Computed values

Q: What does PBEsol at r2SCAN's lattice give for the point defect C$_{i}$ in alpha-Al$_{2}$O$_{3}$ (charge 0, C1 symmetry, local vibrational mode: the highest of 2, mainly a stretch of O-C) (remark: its lab check passed, but had no case like this)?
A: The mode frequency (harmonic) is 1350 cm⁻¹.

Task: estimate the RPBE//rev-vdW-DF2 result for adsorbed SiH$_{2}$F on the Si-terminated (011) facet of IrSi (axes chosen so that b < a < c) (remark: the same calculation in rev-vdW-DF2 missed its lab check; some starts fell apart, so it may be short-lived).
Answer: formation energy (gas-phase references: HF, SiH$_{4}$, H$_{2}$) -2.01 eV

Q: What does transition-state theory on rev-vdW-DF2//r2SCAN+rVV10 give for the etch step (*Ge)SiHF2 + H2O(g) → *GeH + SiHF2(OH)(g) (H2O breaking the last Si-Ge back bond) on Ge(111):H (1 H per top Ge) (1.25 nm² slab model) (remark: r2SCAN+rVV10 missed its lab check on barriers)?
A: The log10 of the rate of passage through the TS in s⁻¹ per free site from the gas-phase reactant at 1 Torr and 25 °C is -11.9, the log10 of the rate of passage through the TS in s⁻¹ per free site from the gas-phase reactant at 1 Torr and 250 °C is -6.2, the log10 of the rate of passage through the TS in s⁻¹ per free site from the gas-phase reactant at 1 Torr and 600 °C is -3.0, the log10 of the rate constant in s⁻¹ for passage from the adsorbed state through the TS at 25 °C is -4.5 and the log10 of the rate constant in s⁻¹ for passage from the adsorbed state through the TS at 250 °C is 2.4.

Q: What does DD-r2SCAN give for interstitial O in α-quartz SiO2 (P3221) (net spin 1 μB at charge -1 and 0 μB at charge -2, in a metastable form at charge -1)?
A: The ΔQ in the one-dimensional configuration coordinate diagram (-1/-2) is 3.68 amu^½ Å and the ΔR$_{max}$ between charge states -1 and -2 is 0.27 Å.

Task: estimate the rev-vdW-DF2//r2SCAN+rVV10 result for the etch step *Cu + *Br → CuBr(g) (the Cu is an adatom, and takes Br from the terrace) on Cu(111) with 1.1 Br/nm² on the terrace (A = 0.88 nm² per surface cell) (remark: not checked against measurements).
Answer: reaction energy with the separated products as the final state 2.40 eV, reaction energy to the adsorbed products, before desorption 0.06 eV, desorption energy of the product molecule 2.34 eV, reaction energy with the product kept adsorbed in its lowest-energy geometry found -0.08 eV and ΔE$_{des}$ of the volatile product from its most stable adsorbed configuration located 2.48 eV

Q: What does r2SCAN+rVV10 give for wurtzite-structure AlN with 16.7% of its cation sites occupied by Lu ((0001) film, -2% epitaxial strain, one Al$_{40}$Lu$_{8}$N$_{48}$ SQS supercell, single-domain state) (remark: this method missed its lab check)?
A: The effective piezoelectric coefficient d$_{33}$,f of a clamped film along the film normal is 4.02 pm/V.

Task: estimate the r2SCAN+rVV10 result for a C atom (in C5MoO5; bonded to O and Mo, and to 2 Ru and Al of the surface) of reacted Mo(CO)6 (split into C5MoO5 (on Al and Ru) and CO (on Al and Ru)) on bare RuAl(110) (coverage 1.00 per nm²) (remark: other products may be lower).
Answer: C–O bond length 1.24 Å, C–Mo bond length 2.09 Å, smallest r(C–Ru) to a substrate atom 2.16 Å, longest adsorbate–surface C–Ru bond 2.28 Å, adsorbate–surface C–Al bond length 2.22 Å and vertical distance above the highest heavy atom of the adsorbate-free surface 1.6 Å

Q: What does harmonic transition-state theory on RPBE//rev-vdW-DF2 give for Ti(CH$_{3}$)Cl$_{2}$* → Ti(CH$_{3}$)Cl* + Cl* on the Al-terminated Al$_{3}$Ti(110) surface (remark: no saddle was found on the path)?
A: The log10 of the forward rate coefficient in s⁻¹ at 200 °C is 10.4, the log10 of the forward rate coefficient in s⁻¹ at 300 °C is 11.1, the log10 of the forward rate coefficient in s⁻¹ at 400 °C is 11.6 and the 300 °C reverse rate constant per site at unit coverages, log10(k/s⁻¹) is 12.9.